First-principles data

According to CCSD(T)//ωB97X-D3(BJ), the protolytic elimination of HF from WF₆ + N₂H₄ to form W(NH₂NH)F₅ in the gas phase (remark: the same calculation in ωB97M-V missed its lab check on activation energies; its basis overbinds saddles with such heavy atoms, so the barrier is probably too low) has an activation enthalpy at 298 K relative to the separated reactants on the singlet surface of 65.7 kJ mol⁻¹.

At the PBE0-D3(BJ)//ωB97X-D3(BJ) level, the gas-phase reaction WF6 + Si(OSiH3)3 → WF5 + SiF(OSiH3)3 (second reactant: a molecular model of an E′ centre, which is a threefold Si with an unpaired electron; surface modeled: silica) (remark: not checked against measurements; strong spin-orbit coupling is left out) shows an enthalpy of activation at 298 K (doublet pathway, from separated reactants) of -15.3 kJ mol⁻¹.

According to r2SCAN-D4//PBE0-D3(BJ), the gas-phase reaction MoOBr4 + SiH4 → Mo(O)HBr3 + SiH3Br (remark: not checked against measurements) has an enthalpy of activation at 298 K (one step, relative to separated reactants) of 85.5 kJ mol⁻¹.

According to PBE0-D3(BJ)//ωB97X-D3(BJ), the gas-phase protolysis MoO2Cl2 + (CH3)3CNH2 → MoO2((CH3)3CNH)Cl + HCl (remark: the same calculation in ωB97M-V missed its lab check on activation energies) has an activation enthalpy at 298 K relative to the separated reactants on the singlet surface of 26.0 kJ mol⁻¹.

At the ωB97M(2)//PBE0-D3(BJ) level, the gas-phase reaction ZnHPh → Zn + C6H6 (remark: not checked against measurements) shows a one-step activation enthalpy at 298 K of 352.6 kJ mol⁻¹.

According to PW6B95-D3(BJ)//ωB97X-D3(BJ), the homogeneous gas reaction TiBr₄ + CH₃ → TiBr₃ + CH₃Br (abstraction route) (remark: the same calculation in ωB97M-V missed its lab check on activation energies) has an enthalpy of activation at 298 K (doublet pathway, from separated reactants) of 17.3 kJ mol⁻¹.

At the CCSD(T)//PBE0-D3(BJ) level, the gas-phase reaction HfCp(NMe2)3 + HF → HfF(NMe2)3 + CpH (remark: not checked against measurements; the barrier from the reactants' complex may be much higher) shows an enthalpy of activation at 298 K (one step, relative to separated reactants) of 39.9 kJ mol⁻¹.

According to ωB97M(2)//PBE0-D3(BJ), the gas-phase reaction Fe(dmap)3 + H2O → Fe(OH)(dmap)2 + Hdmap (dmap: 1-dimethylamino-2-propoxo) (remark: not checked against measurements; the saddle lies below the separated products; the reactants first form a complex; the barrier from the reactants' complex may be much higher) has an enthalpy of activation at 298 K (one step, relative to separated reactants) of -2.3 kJ mol⁻¹.